Calculated properties

Within r²SCAN+D3(BJ), C₁₈H₁₀S₄ (P1̄, triclinic) (pressure: 2 GPa) is found to have a maximum distance from S to its first-shell neighbors of 1.749 Å and a relative volume change of -11.66 %.